Calculated properties

r²SCAN predicts that an O atom (bonded to 2 In and 2 Ga; to 2 In and 1 Ga without the defect; 3.44 Å from the defect) at an O vacancy holding one H (charge -1; as H on metal; the missing O was bonded to 1 In and 2 Ga; nearest metals In at 1.5 Å, Ga at 1.7 Å, Ga at 2.7 Å, Ga at 3.5 Å and In at 3.7 Å) in amorphous In-Ga oxide (In:Ga = 1:1) (remark: such values missed their lab check; a learned potential made the glass; metals trap two of the electrons, and in HSE06 such forms are almost never as stable as charge +1) has a ¹⁷O quadrupole coupling C_Q (eQV_zz/h) of -2.31 MHz and an electric field gradient asymmetry parameter of 0.56.
HSE06 gives the Ar interstitial (Arᵢ) in α-trisilicon tetranitride (remark: the carriers may be the host's own; a lower state may be missing; this method missed its lab check) a most positive thermodynamically stable charge state of 0.00 e.
r2SCAN+rVV10 gives Ru(0001) + 11.9 Cl/nm² (adsorbed on the bare surface) (0.76 nm² supercell) a n_bb,broken per simulation cell of 0.0.
ωB97X-D3(BJ) predicts that gaseous ReBr⁺ (sextet, cation of: rhenium monobromide) has a Hirshfeld atomic charge of Re of 0.89 e, a Hirshfeld atomic charge of Br of 0.11 e, a Hirshfeld ρ_s(Re) of 4.71 and a Hirshfeld ρ_s(Br) of 0.29.
r2SCAN+rVV10 predicts that polar orthorhombic ZrO₂ whose cation sites are 6.25% La and 3.12% Si, with 1.56% of the O sites vacant to compensate (unstressed, disorder represented by a single Zr₂₉La₂SiO₆₃ quasirandom cell) has a ⟨ε^S⟩, static relative permittivity of 30.9, a static dielectric tensor component ε_11 at fixed strain, with 1 along the long axis a of 26.6, a static dielectric tensor component ε_22 at constant strain of 29.6 and a static relative permittivity ε_r along the polar c-axis at constant strain of 36.5.
harmonic transition-state theory on optB88-vdW//rev-vdW-DF2 predicts that the reaction CH3C(CH3)NH* → CH3C(CH3)N* + H* on Al-terminated Al3Ta(110) (remark: the same calculation in rev-vdW-DF2 missed its lab check on barriers; a structure isn't fully relaxed; the program warned about an electronic state; a lower minimum than the products' lies just after the saddle) has a log10 of the backward rate constant in site⁻¹ s⁻¹ at 300 °C and unit coverages of 0.8.
harmonic transition-state theory on r2SCAN+rVV10//rev-vdW-DF2 gives the TiSi₂(131) surface step CH₂NH(ad) → CH₂N(ad) + H(ad) (Strukturbericht C54, Si/Ti-terminated, cell edges a < b < c) (remark: the same calculation in rev-vdW-DF2 missed its lab check on barriers) a log10 of the rate constant of the forward reaction in s⁻¹ at 200 °C of -1.9, a log10 of the rate constant of the forward reaction in s⁻¹ at 300 °C of 0.8, a log10 of the rate constant of the forward reaction in s⁻¹ at 400 °C of 2.7, a log10 of the backward rate constant in site⁻¹ s⁻¹ at 300 °C and unit coverages of -2.7 and a log₁₀ of the surface reaction probability per collision from the gas phase at 300 °C of 0.0.
r²SCAN predicts that an In atom (bonded to 5 O; 2.68 Å from the defect) at an O vacancy holding two H (charge +2; as one H on metal and a hydroxyl; the missing O was bonded to 4 In; nearest metals In at 2.1 Å, In at 2.3 Å, In at 2.6 Å, In at 2.6 Å and In at 3.3 Å) in non-crystalline In–Ga–Zn oxide with [In]:[Ga]:[Zn] = 4:2:3 (remark: not checked against measurements; a learned potential made the glass; without the cell's charged background, about 0.2 eV higher per unit of positive charge; with the core hole its sign may differ) has an In 1s binding energy shift without final-state effects, relative to the In average in the defect-free film of -0.11 eV and an initial-state contribution to the In 1s binding energy shift, referenced to the same atom with no defect present of 0.30 eV.